{"formula": "a free-standing (101) film of 8 cation layers cut from polar orthorhombic (Pca21) Hf0.5Zr0.5O2", "case": "polar axis c, Hf and Zr in alternate planes, at -3% biaxial strain, bare", "xc": "PBEsol on r2SCAN+rVV10 geometries", "remark": "not checked against measurements; it may have no barrier to the lower form; only metastable", "vacuum level at the polarization's positive face minus that at its negative face [eV]": -2.27}
{"formula": "slab model of the orthorhombic Pca21 HfO2 (011) surface (free-standing, 5 cation layers)", "case": "polar axis c, bare", "xc": "r2SCAN on r2SCAN+rVV10 geometries", "remark": "not checked against measurements; it may have no barrier to the lower form; only metastable", "vacuum level at the polarization's positive face minus that at its negative face [eV]": -1.55}